| Crystal | Space group | Method | Remark | Alloy formation enthalpy from the R3m parent compounds BAlAsSb and BAlPSb [meV per atom] |
|---|---|---|---|---|
| B2Al2AsPSb2 | R3m, rhombohedral | DFT (PBEsol) | doubtful: the cell and its end members may not have kept one structure | 2.322 |